Computed values

When gaseous V(NtBu)F3 (name: (tert-butylimido)trifluorovanadium) is calculated with binary-encounter-Bethe (BEB) theory on G0W0 levels//ωB97X-D3(BJ) (remark: not checked against measurements), the maximum of the total ionization cross section σ_ion(E) for electron collisions is 19.3 Å² and the position of the maximum in the electron ionisation cross-section is 91 eV.
When gaseous Bi(NH2) (name: amidobismuth) is calculated with binary-encounter-Bethe (BEB) theory on G0W0 levels//ωB97X-D3(BJ) (remark: this method missed its lab check), the maximum of the total ionization cross section σ_ion(E) for electron collisions is 8.36 Å².
When gaseous Hf(SiCl3)Cl3 (name: trichloro(trichlorosilyl)hafnium) is calculated with binary-encounter-Bethe (BEB) theory on G0W0 levels//ωB97X-D3(BJ) (remark: not checked against measurements), the maximum of the total ionization cross section σ_ion(E) for electron collisions is 26.8 Å² and the position of the maximum in the electron ionisation cross-section is 68 eV.
We ran binary-encounter-Bethe (BEB) theory on G0W0 levels//ωB97X-D3(BJ) on gaseous Pd(CO) (name: carbonylpalladium) (remark: not checked against measurements) and found that its maximum of the total ionization cross section σ_ion(E) for electron collisions is 10.4 Å² and its position of the maximum in the electron ionisation cross-section is 82 eV.
We ran binary-encounter-Bethe (BEB) theory on Hartree-Fock orbitals with an ωB97M-V threshold on gaseous InMe2(OPh) (name: dimethyl(phenoxo)indium) (remark: this method missed its lab check) and found that its maximum of the total ionization cross section σ_ion(E) for electron collisions is 23.9 Å².
We ran binary-encounter-Bethe (BEB) theory on Hartree-Fock orbitals with an ωB97M-V threshold on gaseous SiH2(iPr) (name: dihydrido(isopropyl)silicon) (remark: this method missed its lab check) and found that its maximum of the total ionization cross section σ_ion(E) for electron collisions is 12.3 Å².
We ran binary-encounter-Bethe (BEB) theory on G0W0 levels//ωB97X-D3(BJ) on gaseous CrOF (name: fluorooxochromium) (remark: not checked against measurements) and found that its maximum of the total ionization cross section σ_ion(E) for electron collisions is 6.40 Å² and its position of the maximum in the electron ionisation cross-section is 106 eV.
When gaseous Te(CF3) (name: (trifluoromethyl)tellurium) is calculated with binary-encounter-Bethe (BEB) theory on Hartree-Fock orbitals with an ωB97M-V threshold (remark: this method missed its lab check), the maximum of the total ionization cross section σ_ion(E) for electron collisions is 8.40 Å².
When gaseous Zr(NMe2)3(SMe) (name: tris(dimethylamido)(methanethiolato)zirconium) is calculated with binary-encounter-Bethe (BEB) theory on G0W0 levels//ωB97X-D3(BJ) (remark: not checked against measurements), the maximum of the total ionization cross section σ_ion(E) for electron collisions is 39.4 Å² and the position of the maximum in the electron ionisation cross-section is 70 eV.
When gaseous InMe3 (name: trimethylindium (TMIn)) is calculated with binary-encounter-Bethe (BEB) theory on Hartree-Fock orbitals with an ωB97M-V threshold (remark: this method missed its lab check), the maximum of the total ionization cross section σ_ion(E) for electron collisions is 13.6 Å².
We ran binary-encounter-Bethe (BEB) theory on G0W0 levels//ωB97X-D3(BJ) on gaseous TiF4(NH3) (name: amminetetrafluorotitanium) (remark: not checked against measurements) and found that its maximum of the total ionization cross section σ_ion(E) for electron collisions is 11.0 Å² and its position of the maximum in the electron ionisation cross-section is 108 eV.
We ran binary-encounter-Bethe (BEB) theory on G0W0 levels//ωB97X-D3(BJ) on gaseous MoCl4(OH) (name: tetrachloro(hydroxo)molybdenum) (remark: not checked against measurements) and found that its maximum of the total ionization cross section σ_ion(E) for electron collisions is 20.3 Å² and its position of the maximum in the electron ionisation cross-section is 72 eV.
We ran binary-encounter-Bethe (BEB) theory on G0W0 levels//ωB97X-D3(BJ) on gaseous Ru(C6H6) (name: (benzene)ruthenium) (remark: not checked against measurements) and found that its maximum of the total ionization cross section σ_ion(E) for electron collisions is 24.0 Å² and its position of the maximum in the electron ionisation cross-section is 68 eV.
We ran binary-encounter-Bethe (BEB) theory on Hartree-Fock orbitals with an ωB97M-V threshold on gaseous TiH(vinyl)3 (name: hydridotrivinyltitanium) (remark: not checked against measurements) and found that its maximum of the total ionization cross section σ_ion(E) for electron collisions is 18.8 Å² and its position of the maximum in the electron ionisation cross-section is 72 eV.
When gaseous Fe(C4H6) (name: (butadiene)iron) is calculated with binary-encounter-Bethe (BEB) theory on G0W0 levels//ωB97X-D3(BJ) (remark: not checked against measurements), the maximum of the total ionization cross section σ_ion(E) for electron collisions is 15.1 Å² and the position of the maximum in the electron ionisation cross-section is 77 eV.
We ran binary-encounter-Bethe (BEB) theory on G0W0 levels//ωB97X-D3(BJ) on gaseous NbCl4(NHtBu) (name: (tert-butylamido)tetrachloroniobium) (remark: not checked against measurements) and found that its maximum of the total ionization cross section σ_ion(E) for electron collisions is 32.2 Å² and its position of the maximum in the electron ionisation cross-section is 71 eV.
When gaseous YOCl (name: chlorooxoyttrium) is calculated with binary-encounter-Bethe (BEB) theory on G0W0 levels//ωB97X-D3(BJ) (remark: not checked against measurements), the maximum of the total ionization cross section σ_ion(E) for electron collisions is 11.0 Å² and the position of the maximum in the electron ionisation cross-section is 70 eV.
We ran binary-encounter-Bethe (BEB) theory on G0W0 levels//ωB97X-D3(BJ) on gaseous GaS (name: gallium monosulfide) (remark: this method missed its lab check) and found that its maximum of the total ionization cross section σ_ion(E) for electron collisions is 7.81 Å².
We ran binary-encounter-Bethe (BEB) theory on G0W0 levels//ωB97X-D3(BJ) on gaseous AlCl(OH) (name: chloro(hydroxo)aluminium) (remark: this method missed its lab check) and found that its maximum of the total ionization cross section σ_ion(E) for electron collisions is 8.42 Å².
We ran binary-encounter-Bethe (BEB) theory on G0W0 levels//ωB97X-D3(BJ) on gaseous Ti(CF3)(OMe)3 (name: trimethoxo(trifluoromethyl)titanium) (remark: not checked against measurements) and found that its maximum of the total ionization cross section σ_ion(E) for electron collisions is 23.1 Å² and its position of the maximum in the electron ionisation cross-section is 92 eV.
We ran binary-encounter-Bethe (BEB) theory on Hartree-Fock orbitals with an ωB97M-V threshold on gaseous SnCl3(SMe) (name: trichloro(methanethiolato)tin) (remark: this method missed its lab check) and found that its maximum of the total ionization cross section σ_ion(E) for electron collisions is 18.2 Å².
We ran binary-encounter-Bethe (BEB) theory on Hartree-Fock orbitals with an ωB97M-V threshold on gaseous NBr (name: nitrogen monobromide) (remark: this method missed its lab check; its ionization threshold is unsure) and found that its maximum of the total ionization cross section σ_ion(E) for electron collisions is 5.29 Å².
When gaseous SnH3(OH) (name: trihydrido(hydroxo)tin) is calculated with binary-encounter-Bethe (BEB) theory on Hartree-Fock orbitals with an ωB97M-V threshold (remark: this method missed its lab check), the maximum of the total ionization cross section σ_ion(E) for electron collisions is 6.61 Å².
When gaseous PH2(NiPr2) (name: (diisopropylamino)phosphine) is calculated with binary-encounter-Bethe (BEB) theory on Hartree-Fock orbitals with an ωB97M-V threshold (remark: this method missed its lab check), the maximum of the total ionization cross section σ_ion(E) for electron collisions is 22.1 Å².
We ran binary-encounter-Bethe (BEB) theory on Hartree-Fock orbitals with an ωB97M-V threshold on gaseous As(vinyl)2 (name: divinylarsenic) (remark: this method missed its lab check) and found that its maximum of the total ionization cross section σ_ion(E) for electron collisions is 13.5 Å².
We ran binary-encounter-Bethe (BEB) theory on G0W0 levels//ωB97X-D3(BJ) on gaseous Hf(O)H2 (name: dihydridooxohafnium) (remark: not checked against measurements) and found that its maximum of the total ionization cross section σ_ion(E) for electron collisions is 7.63 Å² and its position of the maximum in the electron ionisation cross-section is 71 eV.
We ran binary-encounter-Bethe (BEB) theory on G0W0 levels//ωB97X-D3(BJ) on gaseous TiCl(OMe)3 (name: chlorotrimethoxotitanium) (remark: not checked against measurements) and found that its maximum of the total ionization cross section σ_ion(E) for electron collisions is 21.5 Å² and its position of the maximum in the electron ionisation cross-section is 80 eV.
We ran binary-encounter-Bethe (BEB) theory on Hartree-Fock orbitals with an ωB97M-V threshold on gaseous InH3(C2H4) (name: (ethylene)trihydridoindium) (remark: this method missed its lab check) and found that its maximum of the total ionization cross section σ_ion(E) for electron collisions is 10.5 Å².
We ran binary-encounter-Bethe (BEB) theory on G0W0 levels//ωB97X-D3(BJ) on gaseous Te(NHMe)2 (name: bis(methylamido)tellurium) (remark: this method missed its lab check) and found that its maximum of the total ionization cross section σ_ion(E) for electron collisions is 17.2 Å².
We ran binary-encounter-Bethe (BEB) theory on G0W0 levels//ωB97X-D3(BJ) on gaseous InI (name: indium monoiodide) (remark: this method missed its lab check) and found that its maximum of the total ionization cross section σ_ion(E) for electron collisions is 10.7 Å².
We ran binary-encounter-Bethe (BEB) theory on Hartree-Fock orbitals with an ωB97M-V threshold on gaseous SO3 (name: sulfur trioxide) (remark: this method missed its lab check) and found that its maximum of the total ionization cross section σ_ion(E) for electron collisions is 5.69 Å².
We ran binary-encounter-Bethe (BEB) theory on G0W0 levels//ωB97X-D3(BJ) on gaseous MoO(OH) (name: hydroxooxomolybdenum) (remark: not checked against measurements) and found that its maximum of the total ionization cross section σ_ion(E) for electron collisions is 9.04 Å² and its position of the maximum in the electron ionisation cross-section is 82 eV.